DFT results

Compound  Space group  Case  Theory  Surface energy [J/m2]
Sc3ZrN4(1 0 0) surface  Pm-3m  -  r²SCAN  1.47
DyScS3(1 2 1) surface  Pnma  -  r2SCAN+rVV10  0.91
Mg5Ag9(2 0 1) surface  Cm  -  r²SCAN  0.99
Zr5Si3C  P63/mcm  (11-22) surface  r²SCAN  1.94
MnCr2O5(0 2 3) surface  Cmcm  -  r2SCAN+rVV10  1.41
MgCuGa2  Cmcm  (010) surface  r²SCAN  0.99
Ta2Si3As(0 1 0) surface  Cmcm  -  r²SCAN  0.84
BaSc2Se4(0 0 1) surface  Pnma  -  r²SCAN  0.65